Q: What does harmonic phonons (r2SCAN+U, with PBEsol+U's Born charges) give for tetragonal Ac2FeAlO6 (P4/nbm)?
A: The lowest q = 0 optical phonon wavenumber at the r2SCAN+U level (negative for an unstable mode) is 58 cm^-1, the r2SCAN+U wavenumber of the highest optical mode at Γ excluding the non-analytical term is 713 cm^-1, the lowest phonon frequency at cell-doubling wave vectors (r2SCAN+U, negative if imaginary) is 35 cm^-1, the imaginary soft-mode frequency from r2SCAN with a Hubbard U correction (most negative value, 0 if none) is 0 cm^-1, the upper limit of the r²SCAN+U phonon spectrum is 713 cm^-1 and the average phonon frequency (r2SCAN+U) is 325 cm^-1.